Computed values

formula	symmetry	method	remark	result
monoclinic WSeTe	C2/m, No. 12	HSE06+D3(BJ)	-	volume 21.7 Å³ per atom
Mg2STe	R3m	DFT-r2SCAN	-	lattice constant a 4.269 Å; lattice constant c 21.10 Å; density 3.115 g/cm³; mean distance to the nearest neighbour 2.539 Å; shortest distance from Te to its first shell of neighbours 2.717 Å; longest distance from Te to its first shell of neighbours 2.785 Å
trigonal ordered PbS₀.₈Te₀.₂	P3m1, No. 156	DFT (LDA)	doubtful	electron effective mass 0.39 electron masses
rhombohedral ZrTi₃Mo₆Cr₂	R3m, No. 160	DFT-PBEsol	without LO-TO splitting	highest zone-center phonon 372 cm⁻¹